DFT results

At the the free ion's multiplets level, Ni8Mg2NpY in No. 160 shows a free-ion μ_eff of the f ion at 300 K of 3.8 Bohr magnetons.